First-principles data

Sr2Zn4Ga3Sn (P-4m2, tetragonal), under biaxial strain of -1.2% in the (110) plane by r2SCAN -> cell length a 4.395 Å, cell length c 10.82 Å, theoretical density 6.080 g/cm^3, average nearest-neighbor distance 2.712 Å, shortest Sr nearest-neighbour distance 3.312 Å, largest Sr–ligand distance in the first coordination shell 3.573 Å
H2MnO2 (C2/m, monoclinic), under biaxial strain of -2% in the (001) plane by rev-vdW-DF2 -> total magnetic moment per atom 0.00 μB per atom
HfIrCu (Cmcm, orthorhombic) by HSE06 -> calculated band gap 0.00 eV
Zr2Ir2Cu (C2/c, monoclinic) by PET-OMat-S (machine-learned potential) -> mean atomic volume 17.4 Å³/atom
LiMnAs (P4/nmm, tetragonal) by LDA -> total magnetic moment per atom 0.00 μB per atom
CsBrF6 (R-3m, rhombohedral), uniaxially strained by +3% along [0001] by HSE06 -> average lateral strain -0.831 %
Ba3LaTa4Ir4 (I4mm), on the lattice of Ba3SrTa4Ir4 by PBEsol -> electronic DOS in a window of about ±0.4 eV centered on the Fermi energy 0.939 states/eV per atom
LiCu2InTiSe4 (P-42m, tetragonal) by vdW-DF-cx -> CBM effective mass 0.90 mₑ
Eu2Zn7Al (P-4m2, tetragonal), uniaxially strained by +2% along [110] by r2SCAN -> total magnetic moment per atom 1.41 μB per atom
Pb7SnS8 (Fm-3m, cubic) by r2SCAN -> νH 0.264, aggregate compressional wave velocity VP 3.755 km/s, vt (polycrystal) 2.127 km/s, Debye temperature from elastic constants 236.5 K
Zr4TiTaN6 (Amm2, orthorhombic), under biaxial strain of +2% in the (100) plane by r2SCAN -> electronic DOS in a window of about ±0.4 eV centered on the Fermi energy 0.317 states/eV per atom, strain energy per atom 16.09 meV per atom, half-trace of the in-plane stress tensor (compression negative) 11.29 GPa
HgN4H8Cl2 (C2/m, monoclinic) by HSE06 -> photon energy at which the absorption coefficient reaches 10 μm⁻¹ 5.732 eV, reflectivity at 589 nm 7.205 %, n(589 nm) 1.734, extinction coefficient k at 589 nm 0.000, n(193 nm) 2.063, extinction coefficient k at 193 nm 0.456
GdCuO2 (P63/mmc, hexagonal) by PBEsol+SOC -> largest on-site spin moment 6.717 μB, max. abs. orbital moment on a single atom 0.025 μB
B19 TiPd, uniaxially strained by +0.5% along [001] by MACE-MPA-0 (machine-learned potential) -> strain energy per atom 0.183 meV per atom, applied uniaxial stress (σ > 0 for tension) 0.758 GPa
MnGe (P6/mmm), no spin by MVS -> electronic DOS in a window of about ±0.4 eV centered on the Fermi energy 1.457 states/eV per atom
Na2Al2SeS3 (C2) by PBEsol+D3 -> CBM effective mass 0.26 mₑ
Si4CGe3 (P3m1, trigonal) by SevenNet-l3i5 (machine-learned potential) -> mean atomic volume 18.9 Å³/atom
RuPtAgAl (F-43m, cubic) by LDA -> total magnetic moment per atom 0.06 μB per atom
ZnLa2PbO6 (R-3, rhombohedral) by r2SCAN -> ΔEf -2.50 eV/atom
Ni5Si (Cmmm, orthorhombic), under biaxial strain of +0.8% in the (001) plane by r2SCAN -> electronic DOS in a window of about ±0.2 eV centered on the Fermi energy 0.818 states/eV per atom, DOS spin polarization near EF -51.55 %, largest on-site spin moment 0.416 μB
CdScPS (R3m, rhombohedral) by r2SCAN -> incompressibility 63 GPa
C4H5N3O5 (P-1, triclinic), under biaxial strain of -1.5% in the (001) plane by r²SCAN+D3(BJ) -> strain energy per atom 0.524 meV per atom, half-trace of the in-plane stress tensor (compression negative) -0.640 GPa
Sr2WO4 (I4/mmm, tetragonal) by PBEsol -> mean atomic volume 14.0 Å³/atom
BaAl2Ga2O7 (P63/m, hexagonal), under 4.5 GPa pressure by PBEsol -> mean atomic volume 11.9 Å³/atom
Pb3O4 (Pbam, orthorhombic), uniaxially strained by +0.5% along [100] by HSE06 -> CBM effective mass 0.47 mₑ
Cd4ZnS4Te (Imm2, orthorhombic) by PBEsol -> minimum optical phonon frequency ω_min at the Γ point (imaginary modes negative) 27.67 1/cm
Cu2InAlO4 (P2/m), +1% biaxial strain in the (100) plane by r²SCAN+D4 (remark: doubtful) -> orientationally averaged effective hole mass (harmonic average) 1.202 mₑ
C22H32S4 (P-1, triclinic) by PBEsol+D3 -> calculated Eg^dir 1.780 eV
Lu2SSe2 (C2) by PBEsol (remark: doubtful: it relaxed to a cell whose proportions differ from the given one's by over 8%) -> orientationally averaged effective hole mass (harmonic average) 0.332 mₑ, ΔE vs. Immm order -1.837 meV per atom
Cs2PdIClBr2 (Pm, monoclinic) by HSE06 -> incompressibility 8 GPa
ReFe2Si3 (Cmmm) by MS-B86bl (remark: doubtful) -> mean atomic volume 14.4 Å³/atom
Pt3Ni5 (P4/mmm, tetragonal) by PET-OMat-S (machine-learned potential) -> ΔEf -0.06 eV/atom